Computed values

methyl-functionalized amorphous SiO2 (model of SiOCH) with 2.8 Si-CH3/nm² and 1.4 OH/nm², MoOCl4 adsorbed, 1.45 nm² supercell; transition-state theory on rev-vdW-DF2//r2SCAN+rVV10 (remark: not checked against measurements; one patch of a glass that a learned potential made; the slab may have a lower form); activation energy of non-dissociative desorption at 250 °C (Arrhenius): 0.55 eV; lg(k_des/s⁻¹), molecular desorption, T = 150 °C: 10.9; lg(k_des/s⁻¹), molecular desorption, T = 250 °C: 12.2; lg(k_des/s⁻¹), molecular desorption, T = 350 °C: 13.0